HfNbSi2SbSe (space group #129) by r2SCAN meta-GGA -> formation energy per atom -0.77 eV atom⁻¹
CaFe4O7 (space group #147) by r2SCAN+U -> largest atom-resolved magnetic moment 3.97 μB, net magnetization 0.14 T, lowest energy among non-FM spin configurations, referenced to FM -157 meV per magnetic atom [measured: CaFe4O7 (phase not stated): saturation magnetisation 0.129 T (single crystal, stabilized with 3.0 mole-% Gd2O3, from ferromagnetic resonance study)]